First-principles data

HfZr2Ge2O10 in R-3m / PBE / density: 7.049 g/cm³ / mean distance to the nearest neighbour: 2.124 Å / lattice constant a: 3.530 Å / lattice constant c: 43.62 Å / mean distance from the Ge site to its 8 nearest neighbours: 2.121 Å